DFT results

Crystal & Case & Method & Remark & Energy of the heaped or upright form less the flat-lying form [eV] \\
\hline
Cu_5/Si(100)-(2×1) with each dimer capped by one OH and one H, all OH groups lying along one side of the row & no chemical reaction with the support & rev-vdW-DF2 & the same calculation in r2SCAN+rVV10 missed its lab check; an atom lies within the surface; rests on an intact structure that is metastable against reacting with the surface; the flat form isn't level & -0.30 \\
Au_2 cluster on uncovered β-Si$_{3}$N$_{4}$(0001) & no chemical reaction with the support & GGA-PBEsol & the same calculation in r2SCAN+rVV10 missed its lab check; the surface is metastable, as it has a lower form; the flat form isn't level & 0.85 \\
Co_5/θ-TaN(0001) with 1 ML NH occupying the next N sites & no chemical reaction with the support & r²SCAN+rVV10 & this method missed its lab check; rests on an intact structure that is metastable against reacting with the surface; the program warned about an electronic state; the slab's magnetism may be an artefact; an idealized termination; the flat form isn't level & -2.27 \\
a 6-atom Mo cluster on TiN(111), with a full layer of O in the places of the next N & unreacted with the surface & GGA-PBEsol & the same calculation in r2SCAN+rVV10 missed its lab check; an idealized termination & -0.54 \\